Computed values

Formula & Case & Functional & Remark & Mean adsorption energy per O atom (O taken from gaseous H2O minus H2, negative if exothermic) [eV] \\
\hline
layer of atomic O on the Al/Rh-terminated RhAl(110) surface & 10.6 O atoms per nm² & rev-vdW-DF2 & this method missed its lab check on pure metals; the layer reconstructs the surface, and other reconstructions may be lower & -0.55 \\